First-principles data

Crystal & Case & Method & Remark & Result \\
\hline
non-crystalline Si3N4 with 4.3 surface NH2 and 4.3 surface NH per square nanometer & reaction N-H* + Ru(dmpd)2 → N-Ru(dmpd)* + Hdmpd (Ru(dmpd)2 = bis(2,4-dimethylpentadienyl)ruthenium) at a full inhibitor layer of acetylacetone (enol) (bound by Hacac + NH2* → C5H7O2* + NH3; 3.4 per nm²), 1.16 nm² surface unit cell, gas-phase pressure of 10 Pa & transition-state theory on optB88-vdW//r2SCAN+rVV10 & not checked against measurements; from a constrained structure, not a true saddle; its edge-sharing tetrahedra may be unusually reactive; one patch of a glass that a learned potential made; the slab has a lower form; with estimated vibrations & log10 of the rate constant from the adsorbed state in s⁻¹ at 250 °C -79.0 \\
a-SiO2 slab with 4.1 surface OH per nm² & reaction MoF6 → MoF5* + F* at a full inhibitor layer of (dimethylamino)trimethylsilane (bound by SiMe3(NMe2) + H* → SiC3H9* + C2H7N; 2.8 per nm²), 1.45 nm² surface unit cell, gas-phase pressure of 10 Pa & transition-state theory on rev-vdW-DF2//r2SCAN+rVV10 & not checked against measurements; from a constrained structure, not a true saddle; includes a rearrangement of the surface; one patch of a glass that a learned potential made; the slab has a lower form; with estimated vibrations & log10 of the rate constant from the adsorbed state in s⁻¹ at 400 °C 3.4 \\